MnNb2O6 (Pbcn) was studied in r2SCAN+U, where its effective mass of electrons along the crystallographic b axis equals 6.9 m0, its c-axis electron effective mass equals 17 m0 and its m_e*[100] equals 31 m0.
Within r²SCAN, V4Cr3Fe (P4/mmm) is found to have an electric field gradient V_zz at V of 0.23 ×10²¹ V/m², a (V_xx − V_yy)/V_zz at the V site of 0.98, a V quadrupolar coupling constant C_Q (absolute value) of 0.290 MHz, a highest NQR transition frequency for V of 0.056 MHz, an electric field gradient V_zz at Fe of 0.22 ×10²¹ V/m² and a (V_xx − V_yy)/V_zz at the Fe site of 0.00.
SbSe4Sn5 (I4/m) was studied in r2SCAN+rVV10, where its Re(ε) at 633 nm equals 5.5 and its imaginary part of the dielectric constant at a wavelength of 633 nm equals 43.
Within r²SCAN, K2N4NpPa (P2/m) is found to have a shortest Np–N bond length of 2.12 Å, a shortest Pa–N bond length of 2.17 Å and a shortest K–N bond length of 2.95 Å.